Calculated properties

Formula; Case; Theory; Remark; ¹⁷O quadrupolar coupling constant C_Q [MHz]; Quadrupole asymmetry parameter η
amorphous InGaZnO4; "O atom (of a hydroxyl; neighbours Ga at 1.92 Å (which has 5 O), Zn at 1.98 Å (5 O); H at 0.983 Å; 0.98 Å from the defect) at interstitial H (charge -1; as a hydroxyl; nearest metals Ga at 2.4 Å, Ga at 2.4 Å, Zn at 2.6 Å, Zn at 3.1 Å and Zn at 3.1 Å)"; DFT-r2SCAN; "such values missed their lab check; a learned potential made the glass; metals trap two of the electrons, and in HSE06 such forms are almost never as stable as charge +1; includes a lasting rearrangement of the glass"; -5.06; 0.54